Simulation summary

r2SCAN gives Y2Pd12Sn7 [P-3] an Y 4d projected DOS at the Fermi level (states/eV per Y atom) of 0.71, a Pd 4d projected DOS at the Fermi level (states/eV per Pd atom) of 0.17, a Sn 5s projected DOS at the Fermi level (states/eV per Sn atom) of 0.036 and a Sn 5p projected DOS at the Fermi level (states/eV per Sn atom) of 0.33. r2SCAN predicts that LaPdZn2Si [Imm2] has a La 5d projected DOS at the Fermi level (states/eV per La atom) of 0.97, a La 4f projected DOS at the Fermi level (states/eV per La atom) of 0.077, a Pd 4d projected DOS at the Fermi level (states/eV per Pd atom) of 0.17, a Zn 3d projected DOS at the Fermi level (states/eV per Zn atom) of 0.012 and a Si 3p projected DOS at the Fermi level (states/eV per Si atom) of 0.29.